Simulation summary

Crystal & System & Method & Remark & Result \\
\hline
N$_2$H$_4$(ad) → 2 NH$_2$(ad) on Mo(110) (NH precoverage: 12.5 nm⁻²) & 1.12 nm² cell & RPBE//rev-vdW-DF2 & the barrier may be too high, as the path starts above the reactants' lowest state & reverse activation energy relative to the separately adsorbed products 3.44 eV; transition-state energy relative to the gas-phase reactant 1.56 eV; transition-state energy relative to that on the clean surface, both referenced to the gas phase 2.21 eV \\
SiCl$_4$(ads) → SiCl$_3$(ads) + Cl(ads) on MoSi$_2$(112) (tetragonal, Si termination, N precoverage 7.3 nm⁻²) & 1.24 nm² cell & r2SCAN+rVV10//rev-vdW-DF2 & the same calculation in rev-vdW-DF2 missed its lab check on clean surfaces' barriers; the surface itself rearranges; the layer rearranges into a lower form than its reference; the layer has a lower arrangement that the search missed; may include a further rebuilding of the surface & reverse activation energy relative to the separately adsorbed products 1.81 eV \\
reaction O2* → 2 O* on Ru/Si-terminated CsCl-type RuSi(110) precovered with 13.4 O per nm² & 0.97 nm² cell & optB88-vdW//rev-vdW-DF2 & the same calculation in rev-vdW-DF2 missed its lab check on clean surfaces' barriers; the surface itself rearranges; the layer rearranges into a lower form than its reference; the layer has a lower arrangement that the search missed; the layer rearranges into a higher form than its reference, and a lower one may exist; may include a further rebuilding of the surface; the path may rise further; only an estimate, as no saddle converged & reverse activation energy relative to the separately adsorbed products 3.31 eV \\
reaction Ru(acac)2(CO)2* → Ru(CH3C(O)CHC(CH2)O)(acac)(CO)2* + H* on Ru(0001) precovered with 15.7 Si per nm² & 1.59 nm² cell, acac: acetylacetonate & optB88-vdW//rev-vdW-DF2 & the same calculation in rev-vdW-DF2 missed its lab check on clean surfaces' barriers; an adsorbed state may be short-lived; the search may have missed a lower arrangement of the layer; the barrier may be too low, as DFT didn't follow the whole path & reverse activation energy relative to the separately adsorbed products 2.77 eV \\
reaction CuCl* → Cu* + Cl* on Al-terminated θ-CuAl2(001) precovered with 6.8 CH3 per nm² & 1.46 nm² cell & rev-vdW-DF2 & this method missed its lab check on clean surfaces' barriers; the surface itself rearranges; the layer rearranges into a higher form than its reference, and a lower one may exist; an adsorbed atom has sunk below the surface; the saddle has no imaginary mode on a rigid slab & reverse activation energy relative to the separately adsorbed products 0.95 eV \\
splitting of an adsorbed H$_2$ molecule into 2 H adatoms on F-precovered Ir(111), F coverage 7.8 nm⁻² & 1.03 nm² cell & optB88-vdW//rev-vdW-DF2 & the same calculation in rev-vdW-DF2 missed its lab check on clean surfaces' barriers & reverse activation energy relative to the separately adsorbed products 0.29 eV; transition-state energy relative to the gas-phase reactant -0.57 eV \\
reaction (Cp)* → cyclo[CCHCHCHCH]* + H* on Al/Ni-terminated NiAl(110) precovered with 12.8 Al per nm² & 0.94 nm² cell & optB88-vdW//rev-vdW-DF2 & the same calculation in rev-vdW-DF2 missed its lab check on clean surfaces' barriers & reverse activation energy relative to the separately adsorbed products 1.15 eV; transition-state energy relative to that on the clean surface, both referenced to the gas phase 0.27 eV \\
CO$_2$(ads) → CO(ads) + O(ads) on Rh(211) at an O precoverage of 15.0 nm⁻² & 1.07 nm² cell & r2SCAN+rVV10//rev-vdW-DF2 & the same calculation in rev-vdW-DF2 missed its lab check on clean surfaces' barriers; an adsorbed state may be short-lived; the barrier may be too high, as the path starts above the reactants' lowest state; the layer rearranges into a higher form than its reference, and a lower one may exist; the search may have missed a lower arrangement of the layer; the slab's lower magnetic state isn't used & reverse activation energy relative to the separately adsorbed products 0.59 eV \\
elementary reaction SiH$_4$* → SiH$_3$* + H* on the Si-terminated (111) surface of C54-phase TiSi$_2$ at a preadsorbed Br coverage of 8.8 nm⁻² & 1.36 nm² cell & optB88-vdW//rev-vdW-DF2 & the same calculation in rev-vdW-DF2 missed its lab check on clean surfaces' barriers; the surface itself rearranges; an adsorbed state may be short-lived; the layer has a lower arrangement that the search missed; the barrier may be too high, as the path starts above the reactants' lowest state; counts from the reactant's rearranged layer; the top may be too high, as its layer is in a higher form than the reactant's; the search may have missed a lower arrangement of the layer; may include a further rebuilding of the surface; the layer is metastable & reverse activation energy relative to the separately adsorbed products 1.10 eV \\
reaction Ni(iPr-dad)2* → Ni(CH3CH(CH3)NCHCHNC(CH3)CH3)(iPr-dad)* + H* on Ni/Si-terminated NiSi(111) precovered with 13.0 Si per nm² & 1.54 nm² cell, iPr-dad: 1,4-diisopropyl-1,4-diazabutadiene & RPBE//rev-vdW-DF2 & the surface itself rearranges; the search may have missed a lower arrangement of the layer & reverse activation energy relative to the separately adsorbed products 1.67 eV \\
elementary step SiHCl$_3$* → SiCl$_3$* + H* on CoSi(100) (Co/Si termination, O precoverage 7.7 nm⁻²) & 1.17 nm² cell & rev-vdW-DF2 & this method missed its lab check on clean surfaces' barriers; the surface itself rearranges; the layer rearranges into a lower form than its reference; an adsorbed state may be short-lived; the layer has a lower arrangement that the search missed; counts from the reactant's rearranged layer; the barrier may be too low, as DFT didn't follow the whole path & reverse activation energy relative to the separately adsorbed products 1.55 eV \\
the reaction CO* → C* + O* on Si-terminated CoSi2(111) precovered with 16.1 Si per nm² & 1.12 nm² cell & r2SCAN+rVV10//rev-vdW-DF2 & the same calculation in rev-vdW-DF2 missed its lab check on clean surfaces' barriers; the surface itself rearranges & reverse activation energy relative to the separately adsorbed products 1.69 eV \\
reaction Sc(Cp)* → Sc(cyclo[CCHCHCHCH])* + H* on Al/Sc-terminated Al3Sc(111) precovered with 13.8 Al per nm² & 1.16 nm² cell & r2SCAN+rVV10//rev-vdW-DF2 & the same calculation in rev-vdW-DF2 missed its lab check on clean surfaces' barriers; the surface itself rearranges & reverse activation energy relative to the separately adsorbed products 1.16 eV \\
reaction OH* → H* + O* on Al-terminated RuAl(100) precovered with 20.5 O per nm² & 1.07 nm² cell & r2SCAN+rVV10//rev-vdW-DF2 & the same calculation in rev-vdW-DF2 missed its lab check on clean surfaces' barriers; the surface itself rearranges; an adsorbed state may be short-lived; the layer has a lower arrangement that the search missed; the barrier may be too high, as the path starts above the reactants' lowest state; the saddle has no imaginary mode on a rigid slab; may include a further rebuilding of the surface & reverse activation energy relative to the separately adsorbed products 2.26 eV \\